First-principles data

crystal, symmetry, theory, remark, result
KAuBr3, I4/mmm, DFT-HSE06, -, calculated band gap 0.47 eV
CrThOsO6, P312, r2SCAN+U, -, net magnetic moment 0.00 μB per atom
La2NbReN6, R3, r2SCAN+rVV10, -, volume 13.0 Å³ per atom
Nd3Pd3Bi4, I-43d, DFT-r2SCAN, -, volume 25.8 Å³ per atom
Sr2La2Cu3O10, I4/mmm, DFT-r2SCAN, -, largest atomic moment 0.54 μB; magnetisation 0.00 T; size of the spin polarisation at Fermi level 0.0 %; lead of parallel spins over the best other order -9.7 meV per magnetic atom
Sr2TmNbO6, Imm2, DFT-r2SCAN, 4f moments left out, net magnetic moment 0.00 μB per atom
WCl4, C2/m, DFT-r2SCAN, -, calculated band gap 0.47 eV
Cr3V16O20, C2/m, r2SCAN+U, -, formation energy -2.10 eV per atom
LiRuO3, R3c, DFT-HSE06, -, net magnetic moment 0.00 μB per atom
Ba4Pd5Zn3, Amm2, DFT-r2SCAN, -, formation energy -0.47 eV per atom
Cu2TiI2Cl3, Cmcm, r2SCAN+rVV10, -, largest atomic moment 0.52 μB; magnetisation 0.00 T; lead of parallel spins over the best other order -28 meV per magnetic atom
K2BaCrAs2, C2/m, DFT-r2SCAN, -, volume 32.4 Å³ per atom